First-principles data

Formula	Symmetry	Functional	Result
BaAgAuGeS4	C2	r²SCAN+rVV10	root-mean-square displacement of Ag along one axis at 0 K 0.053 Å; root-mean-square displacement of Ba along one axis at 0 K 0.044 Å; root-mean-square displacement of Au along one axis at 0 K 0.041 Å; root-mean-square displacement of Ge along one axis at 0 K 0.042 Å; root-mean-square displacement of S along one axis at 0 K 0.055 Å
Y(CH3ON)2(HCO2)3	C2	r2SCAN	root-mean-square displacement of N along one axis at 0 K 0.083 Å; root-mean-square displacement of H along one axis at 0 K 0.159 Å; root-mean-square displacement of Y along one axis at 0 K 0.039 Å; root-mean-square displacement of C along one axis at 0 K 0.071 Å; root-mean-square displacement of O along one axis at 0 K 0.073 Å
CdZn2S3	Cc	r2SCAN	root-mean-square displacement of Cd along one axis at 0 K 0.045 Å; root-mean-square displacement of Zn along one axis at 0 K 0.048 Å; root-mean-square displacement of S along one axis at 0 K 0.050 Å
CsAs4F13	I-4	r2SCAN	root-mean-square displacement of Cs along one axis at 0 K 0.054 Å; root-mean-square displacement of As along one axis at 0 K 0.052 Å; root-mean-square displacement of F along one axis at 0 K 0.080 Å